Relaxed structures from a DFT study of CO2 adsorbed on Ru/Si-terminated CsCl-type RuSi(110) precovered with 12.3 O per nm²

They can include metastable forms and reference structures, such as a clean host or a free molecule. Learned potentials proposed many of the starting structures, and made any amorphous part.

A slab (CO14Ru32Si32), relaxed in rev-vdW-DF2 with the first 32 atoms held:
79
Lattice="10.1525 0 0 -3.3842 9.5719 0 0 0 22.5" pbc="T T F"
Ru 0.846 1.196 6
Si 3.384 1.196 6
Ru 5.922 1.196 6
Si 8.46 1.196 6
Si 0 3.59 6
Ru 2.538 3.59 6
Si 5.076 3.59 6
Ru 7.614 3.59 6
Ru -0.846 5.982 6
Si 1.692 5.982 6
Ru 4.23 5.982 6
Si 6.768 5.982 6
Si -1.692 8.375 6
Ru 0.846 8.375 6
Si 3.384 8.375 6
Ru 5.922 8.375 6
Si 0 0 8.072
Ru 2.538 0 8.072
Si 5.076 0 8.072
Ru 7.614 0 8.072
Ru -0.846 2.393 8.072
Si 1.692 2.393 8.072
Ru 4.23 2.393 8.072
Si 6.768 2.393 8.072
Si -1.692 4.786 8.072
Ru 0.846 4.786 8.072
Si 3.384 4.786 8.072
Ru 5.922 4.786 8.072
Ru -2.538 7.179 8.072
Si 0 7.179 8.072
Ru 2.538 7.179 8.072
Si 5.076 7.179 8.072
Ru 0.85 1.218 10.015
Ru 2.543 3.617 10.009
Ru 4.233 6.006 10.014
Ru 5.925 8.401 10.01
Si 8.466 1.144 10.106
Ru 5.967 1.232 10.093
Si 0.012 3.544 10.104
Si 5.013 3.521 10.139
Ru 7.678 3.617 10.082
Si 1.697 5.932 10.108
Si 6.713 5.911 10.15
Ru -0.801 6.019 10.092
Si -1.759 8.311 10.142
Si 3.396 8.329 10.104
Ru 0.91 8.403 10.082
Si 3.328 1.125 10.154
Ru 7.432 7.056 12.047
Ru 4.048 2.276 12.051
Ru 9.256 2.256 12.094
Ru 0.805 4.635 12.105
Ru 5.701 4.666 12.073
Ru 2.488 7.034 12.103
Ru -1.055 9.446 12.079
Ru 4.186 9.416 12.102
Si 6.234 1.757 12.634
Si 7.916 4.164 12.63
Si -0.533 6.544 12.629
Si 1.162 8.95 12.627
O 9.177 0.527 13.148
O 0.742 2.906 13.131
O 4.12 7.695 13.145
O 2.4 5.314 13.172
O 5.405 0.52 13.571
Si 1.955 1.805 13.56
O 7.061 2.932 13.571
Si 3.799 4.457 13.569
O -1.387 5.323 13.563
Si 5.339 6.596 13.562
O 0.265 7.744 13.559
Si -2.966 9.242 13.563
O 3.127 2.965 14.136
O 6.513 7.755 14.132
O 1.136 0.783 14.66
O 4.542 5.559 14.659
C 8.664 1.941 16.027
O -0.974 2.99 15.98
O 8.146 0.894 16.075

A slab (CO14Ru32Si32), relaxed in rev-vdW-DF2 with the first 32 atoms held:
79
Lattice="10.1525 0 0 -3.3842 9.5719 0 0 0 22.5" pbc="T T F"
Ru 0.846 1.196 6
Si 3.384 1.196 6
Ru 5.922 1.196 6
Si 8.46 1.196 6
Si 0 3.59 6
Ru 2.538 3.59 6
Si 5.076 3.59 6
Ru 7.614 3.59 6
Ru -0.846 5.982 6
Si 1.692 5.982 6
Ru 4.23 5.982 6
Si 6.768 5.982 6
Si -1.692 8.375 6
Ru 0.846 8.375 6
Si 3.384 8.375 6
Ru 5.922 8.375 6
Si 0 0 8.072
Ru 2.538 0 8.072
Si 5.076 0 8.072
Ru 7.614 0 8.072
Ru -0.846 2.393 8.072
Si 1.692 2.393 8.072
Ru 4.23 2.393 8.072
Si 6.768 2.393 8.072
Si -1.692 4.786 8.072
Ru 0.846 4.786 8.072
Si 3.384 4.786 8.072
Ru 5.922 4.786 8.072
Ru -2.538 7.179 8.072
Si 0 7.179 8.072
Ru 2.538 7.179 8.072
Si 5.076 7.179 8.072
Ru 0.849 1.219 10.015
Ru 2.542 3.617 10.009
Ru 4.234 6.005 10.015
Ru 5.926 8.402 10.008
Si 8.467 1.145 10.106
Ru 5.968 1.233 10.092
Si 0.013 3.544 10.105
Si 5.012 3.525 10.139
Ru 7.678 3.616 10.082
Si 1.697 5.931 10.109
Ru -0.802 6.018 10.093
Si -1.757 8.309 10.14
Si 3.397 8.329 10.104
Ru 0.911 8.402 10.082
Si 3.327 1.124 10.152
Si 6.713 5.911 10.152
Ru 4.044 2.277 12.048
Ru 7.428 7.061 12.049
Ru 9.256 2.253 12.099
Ru 0.804 4.635 12.105
Ru 5.703 4.664 12.077
Ru 2.489 7.036 12.102
Ru -1.063 9.448 12.076
Ru 4.188 9.418 12.101
Si 6.235 1.763 12.61
Si 7.921 4.165 12.628
Si -0.539 6.544 12.634
Si 1.155 8.949 12.621
O 0.737 2.909 13.142
O 4.121 7.697 13.144
O 9.173 0.529 13.155
O 2.401 5.316 13.17
O 5.4 0.527 13.557
Si 1.956 1.809 13.56
O 7.048 2.939 13.561
Si 3.801 4.462 13.573
O -1.369 5.306 13.572
Si 5.339 6.598 13.564
O 0.27 7.74 13.561
Si -2.969 9.248 13.572
O 3.129 2.969 14.131
O 6.514 7.756 14.135
O 1.152 0.781 14.659
O 4.538 5.567 14.662
O 7.506 0.562 15.942
C 6.6 1.258 16.198
O 5.697 1.953 16.455

A slab (CO14Ru32Si32), relaxed in rev-vdW-DF2 with the first 32 atoms held:
79
Lattice="10.1525 0 0 -3.3842 9.5719 0 0 0 22.5" pbc="T T F"
Ru 0.846 1.196 6
Si 3.384 1.196 6
Ru 5.922 1.196 6
Si 8.46 1.196 6
Si 0 3.59 6
Ru 2.538 3.59 6
Si 5.076 3.59 6
Ru 7.614 3.59 6
Ru -0.846 5.982 6
Si 1.692 5.982 6
Ru 4.23 5.982 6
Si 6.768 5.982 6
Si -1.692 8.375 6
Ru 0.846 8.375 6
Si 3.384 8.375 6
Ru 5.922 8.375 6
Si 0 0 8.072
Ru 2.538 0 8.072
Si 5.076 0 8.072
Ru 7.614 0 8.072
Ru -0.846 2.393 8.072
Si 1.692 2.393 8.072
Ru 4.23 2.393 8.072
Si 6.768 2.393 8.072
Si -1.692 4.786 8.072
Ru 0.846 4.786 8.072
Si 3.384 4.786 8.072
Ru 5.922 4.786 8.072
Ru -2.538 7.179 8.072
Si 0 7.179 8.072
Ru 2.538 7.179 8.072
Si 5.076 7.179 8.072
Ru 0.85 1.224 10.009
Ru 2.541 3.612 10.015
Ru 4.234 6.01 10.009
Ru 5.925 8.398 10.015
Si 3.32 1.129 10.14
Si 8.473 1.15 10.103
Ru 5.986 1.224 10.082
Si 0.006 3.538 10.108
Ru 7.66 3.626 10.092
Si 1.705 5.936 10.104
Si 6.704 5.917 10.14
Ru -0.782 6.01 10.082
Si 3.389 8.323 10.107
Ru 0.891 8.412 10.093
Si 5.02 3.519 10.15
Si -1.748 8.304 10.152
Ru 5.737 4.669 12.048
Ru -1.031 9.455 12.05
Ru 9.262 2.241 12.101
Ru 4.015 2.272 12.076
Ru 0.795 4.645 12.101
Ru 2.494 7.025 12.103
Ru 7.399 7.056 12.076
Ru 4.177 9.429 12.099
Si 6.236 1.778 12.62
Si 7.926 4.158 12.628
Si -0.534 6.561 12.627
Si 1.156 8.94 12.631
O 9.194 0.515 13.139
O 2.429 5.3 13.143
O 0.706 2.924 13.167
O 4.09 7.708 13.166
O 5.357 0.559 13.56
Si 2.105 2.067 13.562
O 7.104 2.916 13.56
Si 3.649 4.202 13.559
O -1.418 5.348 13.56
Si 5.491 6.854 13.567
O 0.33 7.701 13.569
Si -3.125 8.987 13.558
O 1.431 0.576 14.123
O 4.82 5.362 14.133
O 2.845 3.168 14.659
O 6.225 7.958 14.657
O 3.813 0.552 16.342
C 4.647 1.372 16.334
O 5.484 2.189 16.328

A slab (CO14Ru32Si32), relaxed in rev-vdW-DF2 with the first 32 atoms held:
79
Lattice="10.1525 0 0 -3.3842 9.5719 0 0 0 22.5" pbc="T T F"
Ru 0.846 1.196 6
Si 3.384 1.196 6
Ru 5.922 1.196 6
Si 8.46 1.196 6
Si 0 3.59 6
Ru 2.538 3.59 6
Si 5.076 3.59 6
Ru 7.614 3.59 6
Ru -0.846 5.982 6
Si 1.692 5.982 6
Ru 4.23 5.982 6
Si 6.768 5.982 6
Si -1.692 8.375 6
Ru 0.846 8.375 6
Si 3.384 8.375 6
Ru 5.922 8.375 6
Si 0 0 8.072
Ru 2.538 0 8.072
Si 5.076 0 8.072
Ru 7.614 0 8.072
Ru -0.846 2.393 8.072
Si 1.692 2.393 8.072
Ru 4.23 2.393 8.072
Si 6.768 2.393 8.072
Si -1.692 4.786 8.072
Ru 0.846 4.786 8.072
Si 3.384 4.786 8.072
Ru 5.922 4.786 8.072
Ru -2.538 7.179 8.072
Si 0 7.179 8.072
Ru 2.538 7.179 8.072
Si 5.076 7.179 8.072
Ru 0.826 1.186 10.015
Ru 2.514 3.577 10.009
Ru 4.21 5.972 10.015
Ru 5.898 8.363 10.009
Ru 5.903 1.142 10.092
Si 8.509 1.2 10.103
Si 3.425 1.279 10.14
Ru 7.61 3.52 10.082
Si 0.051 3.602 10.107
Ru -0.865 5.928 10.093
Si 1.74 5.986 10.104
Si 6.81 6.065 10.14
Ru 0.842 8.306 10.082
Si 3.435 8.387 10.108
Si 5.124 3.666 10.151
Si -1.644 8.452 10.152
Ru 4.279 2.607 12.048
Ru -2.49 7.393 12.05
Ru 7.743 0.093 12.101
Ru 2.582 0.244 12.076
Ru -0.729 2.491 12.099
Ru 0.976 4.879 12.103
Ru 5.965 5.03 12.076
Ru 2.654 7.274 12.1
Si 5.49 0.713 12.627
Si 7.171 3.1 12.62
Si -1.275 5.502 12.631
Si 0.404 7.889 12.627
O 9.347 0.732 13.139
O 2.581 5.515 13.143
O 0.865 3.146 13.167
O 4.247 7.932 13.167
O 6.388 1.902 13.559
Si 2.137 2.111 13.567
O 8.027 4.335 13.56
Si 4.023 4.732 13.56
O -0.382 6.694 13.569
Si 5.521 6.899 13.562
O 1.254 9.125 13.559
Si -2.746 9.523 13.558
O 3.32 3.24 14.133
O 6.702 8.031 14.123
O 1.34 1.05 14.657
O 4.73 5.835 14.659
O 6.513 3.656 16.318
C 7.012 4.714 16.333
O 7.513 5.77 16.351

A slab (O12Ru32Si32), relaxed in rev-vdW-DF2 with the first 32 atoms held:
76
Lattice="10.1525 0 0 -3.3842 9.5719 0 0 0 22.5" pbc="T T F"
Ru 0.846 1.196 6
Si 3.384 1.196 6
Ru 5.922 1.196 6
Si 8.46 1.196 6
Si 0 3.59 6
Ru 2.538 3.59 6
Si 5.076 3.59 6
Ru 7.614 3.59 6
Ru -0.846 5.982 6
Si 1.692 5.982 6
Ru 4.23 5.982 6
Si 6.768 5.982 6
Si -1.692 8.375 6
Ru 0.846 8.375 6
Si 3.384 8.375 6
Ru 5.922 8.375 6
Si 0 0 8.072
Ru 2.538 0 8.072
Si 5.076 0 8.072
Ru 7.614 0 8.072
Ru -0.846 2.393 8.072
Si 1.692 2.393 8.072
Ru 4.23 2.393 8.072
Si 6.768 2.393 8.072
Si -1.692 4.786 8.072
Ru 0.846 4.786 8.072
Si 3.384 4.786 8.072
Ru 5.922 4.786 8.072
Ru -2.538 7.179 8.072
Si 0 7.179 8.072
Ru 2.538 7.179 8.072
Si 5.076 7.179 8.072
Ru 0.85 1.219 10.015
Ru 2.542 3.618 10.008
Ru 4.234 6.005 10.015
Ru 5.926 8.403 10.008
Si 8.466 1.145 10.108
Ru 5.968 1.233 10.093
Si 0.013 3.543 10.103
Si 5.012 3.523 10.138
Ru 7.68 3.617 10.082
Si 1.698 5.931 10.107
Ru -0.801 6.019 10.093
Si -1.757 8.31 10.139
Si 3.397 8.329 10.103
Ru 0.911 8.403 10.081
Si 3.328 1.124 10.15
Si 6.713 5.911 10.15
Ru 4.042 2.276 12.046
Ru 7.428 7.06 12.046
Ru 9.257 2.251 12.1
Ru 0.804 4.634 12.103
Ru 5.705 4.662 12.074
Ru 2.489 7.036 12.101
Ru -1.062 9.447 12.074
Ru 4.187 9.42 12.102
Si 6.228 1.758 12.629
Si 7.925 4.166 12.622
Si -0.538 6.544 12.629
Si 1.156 8.949 12.624
O 0.739 2.909 13.141
O 4.122 7.696 13.141
O 9.168 0.529 13.167
O 2.399 5.316 13.169
O 5.398 0.521 13.568
Si 1.958 1.81 13.557
O 7.036 2.955 13.554
Si 3.801 4.462 13.566
O -1.372 5.31 13.568
Si 5.341 6.596 13.556
O 0.264 7.741 13.558
Si -2.967 9.248 13.565
O 3.13 2.971 14.135
O 6.514 7.756 14.132
O 1.156 0.778 14.655
O 4.54 5.565 14.655
